monoclinic As2Rb6S4Se3Te (space group P21/m, #11), (011)-oriented surface by r2SCAN => ionization energy 4.90 eV